| Crystal | System | Functional | Remark | Smallest bonded N–C distance [angstrom] | Distance from N to its farthest bonded C neighbor [angstrom] | Bond distance R(N–Sb) [angstrom] | Adsorbate–substrate bond distance d(N–Hf) [angstrom] | Height above the topmost non-hydrogen atom of the adsorbate-free surface [angstrom] |
|---|---|---|---|---|---|---|---|---|
| hydroxylated m-HfO<sub>2</sub>(-111) with terminal and bridging OH coverages of 2.3 and 2.3 nm⁻² | N atom (in C4H12N2Sb; bonded to 2 C and Sb, and to Hf of the surface; one of 2 alike) of the adsorbed product of the step O-H* + Sb(NMe2)3 → O-Sb(NMe2)2* + HNMe2, adsorption density 0.76 nm⁻² | r²SCAN+rVV10 | the product may have lower forms | 1.48 | 1.49 | 2.16 | 2.44 | 0.6 |